Simulation summary

formula  space group  theory  high-frequency dielectric constant  ionic permittivity  real part of the refractive index  birefringence magnitude  optical reflectivity at photon energies below E_g  electronic polarizability volume [Å³ per formula unit]
Co(SO4)F  P-1  r2SCAN+U and HSE06  3.53  6.31  1.88  0.121  0.093  9.18